{"formula": "H2O2* + O* → OOH* + OH* on Mo(110) predosed to 10.7 O per nm²", "case": "A = 1.12 nm²", "xc": "harmonic transition-state theory on r²SCAN+rVV10//rev-vdW-DF2", "remark": "the same calculation in rev-vdW-DF2 missed its lab check on clean surfaces' barriers; a bond is so stretched that an adsorbate may be little more than its pieces; a pose with a barely broken bond is lower; includes a transfer of charge that depends on the cell, and is probably overstated; an adsorbed state may be short-lived; the layer has a lower arrangement that the search missed; the layer rearranges into a higher form than its reference, and a lower one may exist; only an estimate, as no saddle converged", "log10 of the backward rate constant in site⁻¹ s⁻¹ at 300 °C and unit coverages": 3.1}
{"formula": "reaction CoCl2* + Si* → CoCl* + SiCl* on Co/Si-terminated CoSi(100) precovered with 13.7 Si per nm²", "case": "A = 1.17 nm²", "xc": "harmonic transition-state theory on rev-vdW-DF2", "remark": "this method missed its lab check on clean surfaces' barriers; the surface itself rearranges; the layer rearranges into a higher form than its reference, and a lower one may exist; the barrier may be too high, as the path starts above the reactants' lowest state; a lower path, on which other bonds change too, may exist; the path may rise further; the barrier may be too low, as DFT didn't follow the whole path; only an estimate, as no saddle converged", "log10 of the backward rate constant in site⁻¹ s⁻¹ at 300 °C and unit coverages": -5.3}
{"formula": "Langmuir–Hinshelwood step Ni(tmeda)Cl2* + Al(CH3)3* → Ni(tmeda)Cl* + Al(CH3)3Cl* on Al-terminated NiAl(100)", "case": "tmeda: tetramethylethylenediamine", "xc": "harmonic transition-state theory on rev-vdW-DF2", "remark": "this method missed its lab check on barriers; a bond is so stretched that an adsorbate may be little more than its pieces; the barrier may be far too high, as the path may not begin at the reactant's lowest pose; only an estimate, as no saddle converged", "log10 of the backward rate constant in site⁻¹ s⁻¹ at 300 °C and unit coverages": 10.2}
{"formula": "surface reaction CH3CH2CH2CH3(a) → CH3CH2CH2CH2(a) + H(a) on the Si termination of HfSi(210) (unit cell axes b < c < a)", "xc": "harmonic transition-state theory on RPBE//rev-vdW-DF2", "log10 of the backward rate constant in site⁻¹ s⁻¹ at 300 °C and unit coverages": 10.9, "reactive sticking coefficient at 300 °C (log10)": -15.6}
{"formula": "reaction Ru(C2H5)(Cp)* → Ru(C2H5)* + (Cp)* on Ru(10-11)", "xc": "harmonic transition-state theory on rev-vdW-DF2", "remark": "this method missed its lab check on barriers; the barrier may be too low, as DFT didn't follow the whole path", "log10 of the backward rate constant in site⁻¹ s⁻¹ at 300 °C and unit coverages": 5.0}
{"formula": "the reaction Al(CH3)2Cl2* → Al(CH3)2Cl* + Cl* on Al/Ru-terminated RuAl(110)", "xc": "harmonic transition-state theory on rev-vdW-DF2", "remark": "this method missed its lab check on barriers; no saddle was found on the path; further bonds break past the saddle", "log10 of the backward rate constant in site⁻¹ s⁻¹ at 300 °C and unit coverages": 10.6}
{"formula": "reaction Al(C2H5)2(Cp)* → Al(C2H5)2* + (Cp)* on Al/Cu-terminated η2-CuAl(001) (axes b < c < a)", "xc": "harmonic transition-state theory on rev-vdW-DF2", "remark": "this method missed its lab check on barriers", "log10 of the backward rate constant in site⁻¹ s⁻¹ at 300 °C and unit coverages": 6.6, "reactive sticking coefficient at 300 °C (log10)": 0.0}
{"formula": "reaction SiH3CH3* → CH3* + SiH3* on Si-terminated TaSi2(10-12) precovered with 7.9 CH3 per nm²", "case": "A = 1.53 nm²", "xc": "harmonic transition-state theory on RPBE//rev-vdW-DF2", "remark": "the surface itself rearranges; the layer rearranges into a higher form than its reference, and a lower one may exist; the layer has a lower arrangement that the search missed; the barrier may be too high, as the path starts above the reactants' lowest state; counts from the reactant's rearranged layer; the top may be too high, as its layer is in a higher form than the reactant's; further bonds break past the saddle", "log10 of the backward rate constant in site⁻¹ s⁻¹ at 300 °C and unit coverages": -2.2}
{"formula": "the reaction Rh(EtCp)(CO)2* + O* → Rh(CO)2* + cyclo[C(CH2CH3)(O)CHCHCHCH]* on Rh(111)", "xc": "harmonic transition-state theory on rev-vdW-DF2", "remark": "this method missed its lab check on barriers; a ligand is bound by another atom than usual; the saddle is only one stage's, and another may be higher; DFT didn't follow the whole path", "log10 of the backward rate constant in site⁻¹ s⁻¹ at 300 °C and unit coverages": -0.2}
{"formula": "reaction SiH4* + F* → SiH3* + HF* on Si-terminated C54-TiSi2(111) precovered with 15.4 F per nm²", "case": "A = 1.36 nm²", "xc": "harmonic transition-state theory on r²SCAN+rVV10//rev-vdW-DF2", "remark": "the same calculation in rev-vdW-DF2 missed its lab check on clean surfaces' barriers; the surface itself rearranges; the layer rearranges into a lower form than its reference; the layer has a lower arrangement that the search missed; may include a further rebuilding of the surface; the products may have a lower form, or attract; a lower path may have been missed; may be too fast, as any rise to the separated fragments isn't counted", "log10 of the backward rate constant in site⁻¹ s⁻¹ at 300 °C and unit coverages": 13.1}
{"formula": "Si3H8* → SiH3SiH2SiH2* + H* on F-precovered, Si-terminated Mo3Si(110) (14.8 F/nm²)", "case": "A = 1.35 nm²", "xc": "harmonic transition-state theory on optB88-vdW//rev-vdW-DF2", "remark": "the same calculation in rev-vdW-DF2 missed its lab check on clean surfaces' barriers; the surface itself rearranges; the layer rearranges into a lower form than its reference; the layer has a lower arrangement that the search missed; counts from the reactant's rearranged layer; the top may be too high, as its layer is in a higher form than the reactant's; may include a further rebuilding of the surface", "log10 of the backward rate constant in site⁻¹ s⁻¹ at 300 °C and unit coverages": 5.1}
{"formula": "reaction Hf(N(CH3)2)2CpN* → Hf(N(CH3)2)2(Cp)* + N* on Hf/N-terminated HfN(100)", "xc": "harmonic transition-state theory on rev-vdW-DF2", "remark": "this method missed its lab check on barriers; a lower minimum than the products' lies just after the saddle; only an estimate, as no saddle converged", "log10 of the backward rate constant in site⁻¹ s⁻¹ at 300 °C and unit coverages": 10.0}